First-principles data

According to r2SCAN, Cl at the Rh/TiN coincidence phase boundary with (111) planes facing each other and Ti-terminated TiN (one solute atom per 1.00 nm², matched at 16:13 surface cells, rotated by 13.9°, TiN strained by -0.4% and -0.4%) (remark: not checked against measurements; an idealized interface, with no sites tried inside the TiN) has a segregation energy at the preferred site with respect to the substitutional position in bulk Rh (negative = exothermic) of -0.76 eV.